Computed values

Within a learned potential, on a structure that the potential relaxed and DFT didn't, orthorhombic Li₆NiZn₂Si₃ [Imm2, no. 44] is found to have a volume after relaxation with a machine-learning interatomic potential instead of DFT of 12.78 Å^3/atom, a formation energy from a machine-learning potential on its own relaxed structure without DFT relaxation of -0.301 eV atom⁻¹ and a MLP-predicted formation energy with respect to competing phases for a structure relaxed by the MLP only, without DFT of 17 meV/atom.
PbSc2Zr2O6 [I4/mmm] was studied in r²SCAN, where its calculated bandgap equals 0.00 eV.
Within a switching path (energies and Berry phases in r2SCAN+rVV10), orthorhombic indium oxyhydroxide (InO(OH)) [Pmn2₁, no. 31] is found to have an intrinsic coercive electric field Ec of 25.0 MV/cm.
rhombohedral thallium antimony telluride (TlSbTe₂) [R-3m, no. 166] was studied in rev-vdW-DF2, where its calculated bandgap equals 0.08 eV.
Ba2Y3Si2O8F5 [Pba2] was studied in r²SCAN, where its net magnetization equals 0.00 μB per atom.
Within r²SCAN, orthorhombic CsUTaO₆ [Pnma, no. 62] is found to have an enthalpy of formation of -3.10 eV atom⁻¹.
rhombohedral RaBaNH [R-3m, no. 166] was studied in r2SCAN+rVV10, where its enthalpy of formation equals -0.62 eV atom⁻¹.
monoclinic Zn₂B₂O₅ [Cm, no. 8] was studied in r2SCAN+rVV10, where its ρ_calc equals 3.95 g/cm3, its ΔE vs. competing phases equals 83 meV/atom and its cohesive energy equals 5.52 eV atom⁻¹.